InLaTeO6 (No. 163) by DFT-r2SCAN → frequency of the most intense IR-active phonon 492 cm⁻¹, infrared intensity IIR of the strongest IR-active phonon 1822 km/mol, total IR intensity 6813 km/mol, highest LO frequency of the IR-active modes 708 cm⁻¹
Ga5P3Se3 (No. 25), for T = 600 K by DFT-r2SCAN → lattice thermal conductivity 5.2 W m⁻¹ K⁻¹, isotopically pure lattice thermal conductivity 5.3 W m⁻¹ K⁻¹, phonon thermal conductivity κph in grains of size 100 nm 3.3 W m⁻¹ K⁻¹, lattice component of thermal diffusivity 2.9 mm²/s, ρc_v 1.80 MJ/(m³ K), Cv-weighted anharmonic phonon linewidth as % of frequency 1.9
BaB2F8 (No. 12) by DFT-r2SCAN → √⟨u²⟩ per Cartesian component for Ba at 298 K 0.112 Å, √⟨u²⟩ per Cartesian component for B at 298 K 0.115 Å, √⟨u²⟩ per Cartesian component for F at 298 K 0.157 Å
Ba2SrO3 (Fddd), electrons by HSE06 with spin–orbit coupling → Seebeck coefficient S at room temperature and doping concentration 1e+18 cm⁻³ -516 μV K⁻¹, Seebeck coefficient S at room temperature and doping concentration 1e+19 cm⁻³ -320 μV K⁻¹, Seebeck coefficient S at room temperature and doping concentration 1e+20 cm⁻³ -140 μV K⁻¹, Seebeck coefficient S at room temperature and doping concentration 1e+21 cm⁻³ -32 μV K⁻¹
Fe6NbGe6 (No. 191) by DFT-r2SCAN → highest lattice vibrational frequency 337 cm⁻¹, average phonon wavenumber 193 cm⁻¹, Debye temp. (from avg. phonon frequency) 371 K, width of the largest phonon bandgap 0 cm⁻¹, E_ZPE 35.9 meV/atom, gravimetric heat capacity at constant volume (298 K) 0.347 J g⁻¹ K⁻¹
Ta2S (No. 57), for T = 300 K by DFT-r2SCAN (remark: metallic, and in good metals electrons carry most of the heat; the lattice part leaves out scattering by electrons, so may be too high) → lattice thermal conductivity 8.1 W m⁻¹ K⁻¹, isotopically pure lattice thermal conductivity 8.2 W m⁻¹ K⁻¹, phonon thermal conductivity κph in grains of size 100 nm 4.9 W m⁻¹ K⁻¹, lattice component of thermal diffusivity 3.8 mm²/s, ρc_v 2.16 MJ/(m³ K), Cv-weighted anharmonic phonon linewidth as % of frequency 0.56
BaSiAs2 (I-42d), at 600 K by r2SCAN+rVV10 → lattice thermal conductivity 0.91 W m⁻¹ K⁻¹, isotopically pure lattice thermal conductivity 0.92 W m⁻¹ K⁻¹, phonon thermal conductivity κph in grains of size 100 nm 0.78 W m⁻¹ K⁻¹, lattice component of thermal diffusivity 0.60 mm²/s, ρc_v 1.52 MJ/(m³ K), Cv-weighted anharmonic phonon linewidth as % of frequency 4.0
1T-ZrS2, for T = 300 K by r2SCAN+rVV10 → lattice thermal conductivity along the a axis 17 W m⁻¹ K⁻¹, b-direction phonon thermal conductivity kph 17 W m⁻¹ K⁻¹, lattice thermal conductivity κl in the c direction 3.5 W m⁻¹ K⁻¹; vs observed: thermal conductivity = 2.22 W/(m K)
Sc6IrO12 (R-3), at 600 K by DFT-r2SCAN → lattice thermal conductivity along the a axis 3.4 W m⁻¹ K⁻¹, b-direction phonon thermal conductivity kph 3.4 W m⁻¹ K⁻¹, lattice thermal conductivity κl in the c direction 3.8 W m⁻¹ K⁻¹
Ho2RhSi3 (P63/mmc) by DFT-r2SCAN → relative increase in electrical resistivity with temperature at room temperature 0.38 % per K, electrical resistivity at 77 K 4.6 μΩ cm, 8 nm wire resistivity at room temperature along the best of three axes 60 μΩ cm, electronic mean free path λ at room temperature weighted by contribution to the current 11 nm, τ_Drude (300 K) 18 fs, carrier thermal conductivity at room temperature according to the Wiedemann–Franz law 22 W m⁻¹ K⁻¹
Zn4MnHf5 (No. 123) by DFT-r2SCAN → ωp (E ∥ a) 3.0 eV, c-axis plasma frequency 1.3 eV
AlIn2N3 (No. 36) by DFT-r2SCAN → average In vibrational frequency ωav 162 cm⁻¹, average Al vibrational frequency ωav 421 cm⁻¹, average N vibrational frequency ωav 546 cm⁻¹
C9H7NaO7 (P-1), electrons by HSE06 with spin–orbit coupling (remark: The electrons are so heavy that they may hop rather than move in bands, which the calculation assumes) → Seebeck coefficient S at room temperature and doping concentration 1e+18 cm⁻³ -725 μV K⁻¹, Seebeck coefficient S at room temperature and doping concentration 1e+19 cm⁻³ -527 μV K⁻¹, Seebeck coefficient S at room temperature and doping concentration 1e+20 cm⁻³ -328 μV K⁻¹, Seebeck coefficient S at room temperature and doping concentration 1e+21 cm⁻³ -124 μV K⁻¹
lutetium aluminum garnet (Al5Lu3O12) by DFT-r2SCAN → low-frequency dielectric constant 11.7
Pd9Mn7 (No. 139), for T = 600 K by DFT-r2SCAN → frequency ω at which the normalized cumulative κL reaches 50% 67 cm⁻¹, frequency ω at which the normalized cumulative κL reaches 90% 136 cm⁻¹
CoNiLa2O6 (No. 148) by r2SCAN+U → gravimetric heat capacity at constant volume (298 K) 0.410 J g⁻¹ K⁻¹